1. the aqueous cleavage of the Si-O bond of SiF2-O in the ring SiF2O(SiH2O) (a cluster model of strained SiO2) by H3PO4, 3 further explicit waters, etchant at 1 mol/L, associative path: LC-ωPBE-D3(BJ)/SMD//B3LYP-D4 (remark: this method missed its lab check; in ωB97M-V/SMD it lies below a neighboring minimum, so is no barrier from that side) fourth transition-state free energy with respect to infinitely separated reactants (hydrogen transfer, 25 °C) -27.7 kJ/mol